Simulation summary

Compound; Space group; Case; Functional; Formation energy from the elements [eV/atom]; measured
CaGa2SiO6; P-1; -; DFT-r2SCAN; -2.7; -
Hg2HPO4; C2, monoclinic; -; vdW-DF3-opt2; -1.3; -
Tl2Cu2Hf3Se8; C2/m; -; r2SCAN+rVV10; -1.1; -
antimony(III) oxide fluoride; Pnma, orthorhombic; -; DFT-r2SCAN; -1.9; -
LiRuIn2; Fm-3m, cubic; -; DFT-PBE; -0.1; -
TaVOs; P3m1; -; DFT-r2SCAN; -0.4; -
CsH; Cmcm; -; DFT-r2SCAN; -0.2; CsH (rock-salt, Fm-3m): formation enthalpy -54.2 kJ/mol (298 K)
LiAuIn4; I422, tetragonal; -; DFT-r2SCAN; -0.2; -
CoNiBeSi; P42/mmc, tetragonal; -; DFT-r2SCAN; -0.5; -
Ti2CN; R-3m; -; r2SCAN+rVV10; -1.6; -
ScNiAs; Pnma, orthorhombic; -; r2SCAN+rVV10; -1.1; -
KNbOBr4; C2, monoclinic; NSP calculation; r2SCAN+rVV10; -1.7; -
LaNiRh2B2; Cmmm, orthorhombic; -; DFT-r2SCAN; -0.6; -
Na4CaIn2; C2/m, monoclinic; -; DFT-r2SCAN; -0.2; -
SnBi2Po2Te2; R-3m, rhombohedral; -; r2SCAN+rVV10; -0.2; -
Pt5Al2B; Cmmm; -; DFT-PBE; -0.6; -
Cs2AgCl; R-3m; -; DFT-r2SCAN; -1.0; -
LiLaGe2; Pnma, orthorhombic; -; DFT-r2SCAN; -0.8; -
Ba2BiVO6; Cmc21, orthorhombic; -; DFT-PBEsol; -2.5; -
ZnF3; I4/mcm, tetragonal; -; DFT-PBEsol; -1.6; -
BaLaPt2; P21/m; -; DFT-r2SCAN; -1.1; -
VMoRuGa; F-43m, cubic; -; DFT-PBEsol; -0.2; -
chalcopyrite CdGeAs2; I-42d; -; DFT-r2SCAN; -0.2; formation enthalpy -64.8 kJ/mol
Sc3TaC2; R-3m, rhombohedral; -; DFT-r2SCAN; -0.6; -